Computed values

| Compound | Space group | System | Functional | Remark | Result |
|---|---|---|---|---|---|
| InNiO3 | R3c | - | DFT-r2SCAN | - | largest local spin magnetic moment μ_spin 0.986 μ_B |
| AsBi2Te(10-10) slab | No. 166 | film 6.5 angstroms in thickness | v2-sregTM | - | computed band gap Eg 0.0 eV |
| ordered In0.625Ga0.375Te0.125Se0.875 | No. 6 | neutral Ga_Se center (site 4 of 7), cell size N_atoms = 32 | r²SCAN+D3(BJ) | - | mean outward NN displacement Δr around the defect -0.299 Å; largest displacement of a host atom 0.763 Å |
| HT-GePtTi(0 0 1) slab | - | film 3.7 angstroms in thickness | DFT-HSE06 | doubtful: it includes the strain energy of another functional's geometry | surface energy per unit area 1.9 J/m2 |